{"formula": "Tl(OH)F2", "sg": "R3m, No. 160", "xc": "r2SCAN+rVV10", "net spin moment [μB per atom]": 0.00}